First-principles data

loss of a C atom from CCCHCHCC* to the Rh(100) surface, leaving CCHCHCC* + C*
functional: r2SCAN+rVV10//rev-vdW-DF2
remark: the same calculation in rev-vdW-DF2 missed its lab check
barrier height from the adsorbed reactant to the transition state: 1.41 eV

reaction Ru(C2H5)Cp(CO)2* → RuCp(CO)2* + C2H5* on Ru(0001) precovered with 7.5 NH per nm², 1.59 nm² cell
functional: optB88-vdW//rev-vdW-DF2
remark: the same calculation in rev-vdW-DF2 missed its lab check on clean surfaces' barriers; the layer has a lower arrangement that the search missed
barrier height from the adsorbed reactant to the transition state: 1.10 eV

surface reaction Ir(acac)(CO)* → Ir(acac)* + CO* at the Ir(100) surface, acac: acetylacetonate
functional: r2SCAN+rVV10//rev-vdW-DF2
remark: the same calculation in rev-vdW-DF2 missed its lab check
barrier height from the adsorbed reactant to the transition state: 0.32 eV